Crystal; Symmetry; Case; Functional; Incompressibility [GPa]
TiPt; Cmcm, #63; no spin; r2SCAN meta-GGA; 189